{"compound": "GeHf3O8", "space_group": "I-42m, tetragonal", "method": "r2SCAN+SOC", "electronic band gap at the r2SCAN+SOC level [eV]": 5.18}
{"compound": "Fe4InTi5", "space_group": "P4/mmm, tetragonal", "method": "DFT (r2SCAN)", "enthalpy of formation [eV per atom]": -0.21}